Calculated properties

diamond-cubic Ge (Fd-3m), Al on Ge's site next to N on Ge's site, at the measured lattice, charge 0, C3v symmetry, local vibrational mode: the highest of 4, shared by the defect's N and Al by hybrid DFT (HSE06) -> harmonic vibrational frequency (64-site supercell, single k-point) 505 1/cm
In-Ga-Zn oxide (amorphous, 3:2:1 metal atomic ratio), O atom (neighbours Ga at 1.93 Å (which has 4 O), In at 2.18 Å (6 O), In at 2.26 Å (4 O), In at 2.27 Å (6 O); 2.56 Å from the defect) at an O vacancy (charge 0; the missing O was bonded to 2 In and 1 Ga; nearest metals In at 1.5 Å, In at 1.8 Å, Ga at 2.2 Å, In at 3.6 Å and Ga at 3.7 Å), convolved with a 1 eV broadening function, energies calibrated on the observed peak of ZnO by LAK with a full core hole on r2SCAN geometries (remark: not checked against measurements; a learned potential made the glass; the structure isn't a minimum in HSE06) -> cross section at the 1st of 3 maxima in the O K-edge NEXAFS spectrum 0.87 Mb, O K-edge XANES peak height (absolute cross section, 2nd of 3 peaks) 0.81 Mb, maximum cross-section of the 3rd of 3 peaks in the O K-edge absorption spectrum 0.43 Mb
cubic RuSi (Pm-3m, cubic), interstitial Cu atom by PBEsol on r2SCAN geometries (remark: not checked against measurements) -> dissolution energy of Cu, referenced to bulk Cu 6.28 eV
orthorhombic CMo₂ (Pbcn, orthorhombic), Gaᵢ migration, b > c > a by DFT (r2SCAN) -> Q_Bader(Ga), lowest-energy state -0.10 e, magnetic moment of Ga in the lowest-energy state 0 μB, relaxation volume Ω_rel of the lowest-energy state 15.2 Å3, minimum Ga-C distance in the ground state 2.36 Å, minimum Ga-Mo distance in the ground state 2.37 Å
reaction WCl5(g) + 2 SiCl4(g) + 13/2 H2(g) → WSi2(s) + 13 HCl(g) by CCSD(T) with measured sublimation enthalpies and rev-vdW-DF2's formation energy of the solid -> reaction enthalpy at 298 K 4.62 eV
GeSe₂ glass, reaction Ge-Se + NH3 → Ge-NH2 + H-Se of one molecule with one Ge-Se bond, one bond chosen as representative, 2.38 Å long, coordination 4 Se at the attacked Ge and 2 Ge at the leaving Se, angle at that Se 80° by r2SCAN+rVV10 (remark: barely checked against measurements; a learned potential made the glass; probably about 0.2 eV too low, to judge by coupled cluster on molecules; a higher saddle may lie on the way) -> reaction barrier measured from the free molecule and the empty glass 0.99 eV, E_a (from the molecule's lowest state next to the bond) 1.50 eV
amorphous InZnO_x (In/Zn = 5/1), O atom (bonded to 3 In; to 4 In without the defect; 2.33 Å from the defect) at an O vacancy (charge +2; the missing O was bonded to 4 In; nearest metals In at 2.2 Å, In at 2.2 Å, In at 2.4 Å, In at 2.4 Å and In at 3.0 Å) by HSE06 on r2SCAN geometries (remark: such values missed their lab check; a learned potential made the glass) -> C_Q(¹⁷O) 2.97 MHz
I-substituted In₂O₃ (Ia-3, 4.17% of the O sublattice, dopant concentration 1.9×10²¹ cm⁻³), periodically doped with neutral impurities, r2SCAN cell parameters from before doping, excluding SOC by TASK on r2SCAN geometries (remark: not checked against measurements) -> dopant-induced energy shift of the lowest-lying state split from the valence-band edge -0.193 eV, VBM spectral weight (lowest split component) 12 %, shift of the second-lowest VBM sublevel (doped − undoped) -0.094 eV, spectral weight of the second-lowest sublevel of the split valence band edge 10 %, ΔE on doping of the third-lowest level into which the VB edge splits -0.022 eV, spectral weight of level 3 (third-lowest in energy) of the split valence band edge 50 %